r2SCAN run on In2Sc2Ni [Fmmm] (remark: doubtful: the k-mesh, or the interpolation on it, may be too coarse) finished: volume = 20 Å³/atom
GAM run on TaTi2W2Mo [Amm2] finished: volume = 16 Å³/atom
PBEsol run on BaOsRuO6 [P312] (remark: doubtful: the cells may be in different spin or electronic states, so their differences needn't come from the stated change; without LO-TO splitting) finished: highest zone-center phonon = 643 cm-1
LDA run on RbWF6 (rubidium hexafluorotungstate(V)) [R-3] (remark: without LO-TO splitting) finished: highest zone-center phonon = 698 cm-1
optPBE-vdW run on TiFeNiSi2 [I-4m2] (remark: without LO-TO splitting) finished: highest zone-center phonon = 532 cm-1
rev-vdW-DF2 run on Cs2Nb2TeSSe4 [P1] finished: volume = 34 Å³/atom
HSE06 run on Ca4OS3 [Pmn21] finished: lowest optical phonon at the zone centre (negative if imaginary) = 48.46 cm⁻¹
r2SCAN run on NiAs-type titanium monoselenide, -2% biaxial strain in the (11-20) plane finished: lowest optical phonon at the zone centre (negative if imaginary) = 176.1 cm⁻¹
PBEsol run on Mg6TiO8 [Fm-3m], +1.5% uniaxial strain along [001], other dimensions held finished: calculated smallest direct gap = 3.664 eV
PBEsol run on VFeF6 [R-3], -1% biaxial strain in the (0001) plane finished: calculated band gap = 0.0 eV
r2SCAN+SOC run on Y3AsBi2 [P-3m1], on the lattice of Y3PBi2 finished: density of states within about 0.2 eV of the Fermi level = 0.170 states/eV per atom
PBEsol run on Rh5Zn [P4/mmm], +0.8% biaxial strain in the (001) plane finished: volume = 14 Å³/atom